DFT results

## Zr2TiSiO8 in Cmm2, neutral Ti vacancy, 48-atom cell
RS-DDH results
computed widest band gap in the vicinity of the Fermi level: 2.022 eV
computed HOMO-LUMO energy gap ΔE<sub>HL</sub>: 2.022 eV
total magnetization of the cell: 4 Bohr magnetons
largest on-site spin moment: 0.741 Bohr magnetons

## K3MnH5 in I4/mcm, Mn_i× center, simulation box of 36 atoms
GGA-PBEsol results
remark: not the ground state; doubtful
computed widest band gap in the vicinity of the Fermi level: 0.383 eV

## scandium indium aluminum nitride Sc<sub>4</sub>In<sub>3</sub>AlN<sub>8</sub> in Pm, neutral native N interstitial (N<sub>i</sub>), supercell of 32 atoms
DFT-LDA results
computed widest band gap in the vicinity of the Fermi level: 0.229 eV
computed HOMO-LUMO energy gap ΔE<sub>HL</sub>: 0.000 eV

## Cu<sub>2</sub>PtC<sub>6</sub>N<sub>8</sub>H<sub>6</sub> in P-3m1
HSE06+D3(BJ) results
computed widest band gap in the vicinity of the Fermi level: 3.847 eV
computed HOMO-LUMO energy gap ΔE<sub>HL</sub>: 3.847 eV